Task: estimate the r²SCAN result for the (100) surface of HgC4N2H4Br2 (space group C2/m) (6.0 Å film).
Answer: electron affinity (EA) 3.91 eV